Cd4RbP2Sb in #166
functional: PET-OMat-S (machine-learned potential)
lowest ω_opt(Γ) (< 0 if imaginary): 29.86 cm⁻¹

1T-SnSe2 in #164
functional: r²SCAN
remark: doubtful: it includes the strain energy of another functional's geometry
formation energy per atom: -0.42 eV/atom
measured: formation enthalpy -124.7 kJ/mol, or -0.4308 eV/atom (298 K)

ordered KAu2As0.5P0.5 in #1
functional: HSE06
calculated Eg: 0.95 eV

AgLaSbF in #129, uniaxial strain ∥ [001]: -2%
functional: HSEsol
remark: doubtful: the gap is so narrow that the bands may be crossed or inverted
calculated Eg: 0.14 eV

NiCu2 in #164
functional: r2SCAN+rVV10
formation energy per atom: 0.02 eV/atom

In6P4AsSb in #156
functional: MS2
remark: doubtful: it includes the strain energy of another functional's geometry
formation energy per atom: -0.18 eV/atom

Cs2MoI3Br3 in P-3m1
functional: r²SCAN
DOS within ~0.4 eV of EF: 0.483 states/eV per atom
DOS spin polarization near EF: 76.34 %
largest atomic spin magnetic moment: 1.895 Bohr magnetons

WZrGe in #129
functional: HSE12
DOS within ~0.2 eV of EF: 0.400 states/eV per atom